Q: What does HSE06 hybrid DFT give for TaNb3C3 (space group R3m)?
A: The DOS within ~0.2 eV of EF is 0.153 states/eV per atom.

Q: What does DFT (PBEsol) give for alpha-MgSO4?
A: The softest optical mode frequency at q = 0 (negative if unstable) is 99.09 cm^-1.

Q: What does HSE06 hybrid DFT give for TiRh4Al3 (space group I4/mmm) (remark: without LO-TO splitting)?
A: The top zone-centre optical mode is 376 cm^-1.

Task: estimate the DFT (PBEsol) result for Na3Ag2AuF6 (space group C2/m).
Answer: calculated bandgap energy 1.97 eV

Q: What does RS-DDH give for Sr2Ta2O7 (space group Cmcm) (at p = 20 GPa)?
A: The calculated bandgap energy is 4.67 eV.
In experiments on Sr2Ta2O7 (Cmcm) at ambient pressure, the band gap is 4.5 eV.

Q: What does PBEsol+SOC give for Mn5Al3 (space group Im-3m)?
A: The DOS within ~0.2 eV of EF is 1.184 states/eV per atom, the largest atomic spin magnetic moment is 2.831 μB and the max. abs. orbital moment on a single atom is 0.018 μB.

Task: estimate the r²SCAN+rVV10 result for SnGeBi2Te5 (space group R3m).
Answer: hole effective mass (harmonic mean over directions) 0.245 m0

Q: What does PBEsol+D3(BJ) give for Rb2Mg3GeP4 (space group C222)?
A: The calculated bandgap energy is 0.86 eV.

Task: estimate the r2SCAN meta-GGA result for 1T-PdTe2 (uniaxially strained by -2.25% along [0001], zero transverse strain).
Answer: softest optical mode frequency at q = 0 (negative if unstable) 74.73 cm^-1

Task: estimate the HLE17 result for In2C3N6 (space group C2/m).
Answer: calculated lowest direct band-gap energy E_dir 1.753 eV

Task: estimate the optB88-vdW result for MoPt2 (space group Immm).
Answer: softest optical mode frequency at q = 0 (negative if unstable) 107.7 cm^-1

Q: What does HSE06 hybrid DFT give for ordered Cs2ZnSn0.5Si0.5 (space group Amm2)?
A: The calculated bandgap energy is 0.89 eV.

Task: estimate the HSE12s result for Nb2B (space group R-3m).
Answer: DOS within ~0.2 eV of EF 0.829 states/eV per atom

Task: estimate the HSE06 hybrid DFT result for LiCaZn4Ga2Al2 (space group C222) (remark: doubtful: the cell and its end members may not have kept one structure).
Answer: E_mix (ref. CaZn2GaAl and LiZn2GaAl, both I-4m2) 6.768 meV atom⁻¹

Task: estimate the HSE06 hybrid DFT result for LaScV2O8 (space group I-4m2).
Answer: calculated bandgap energy 4.25 eV

Q: What does r2SCAN meta-GGA give for ordered MgSe0.5Te0.5 (space group P4/mmm)?
A: The E_f is -1.17 eV/atom.

Task: estimate the DFT-LDA result for Mo2TaVC4 (space group R-3m) (at the lattice parameters of Ti2TaVC4).
Answer: DOS within ~0.2 eV of EF 0.535 states/eV per atom

Q: What does DD-r²SCANH give for Mg3GeS4 (space group I-42m)?
A: The calculated bandgap energy is 2.49 eV.

Q: What does PET-OMAD-S+D3(BJ) (machine-learned potential) give for Y6MoO12 (space group R-3) (+1.5% shear strain between [11-20] and [1-100])?
A: The E_strained − E_unstrained is 0.621 meV atom⁻¹ and the shear stress is 1.005 GPa.

Q: What does r2SCAN meta-GGA give for Na3AgLi2Sb2 (space group P3m1)?
A: The E_f is -0.52 eV/atom.

Q: What does SCAN give for Ti4Ga3 (space group P6/mmm)?
A: The calculated bandgap energy is 0.00 eV.

Task: estimate the PET-MAD-S 1.6+D3(BJ) (machine-learned potential) result for NOCl (space group P21/c) (at p = 6 GPa).
Answer: mean atomic volume 14.8 Å^3/atom

Task: estimate the DFT (PBEsol) result for ordered InP0.2Sb0.8 (space group R3m) ((0001)-plane biaxial strain: -1.5%).
Answer: softest optical mode frequency at q = 0 (negative if unstable) 24.83 cm^-1

Q: What does WC give for ZrSi2 (space group Cmcm) (uniaxially strained by +3% along [100], zero transverse strain)?
A: The calculated bandgap energy is 0.00 eV.
In the lab, unstrained ZrSi2 (Cmcm) shows a band gap of 0 eV (metallic, no gap).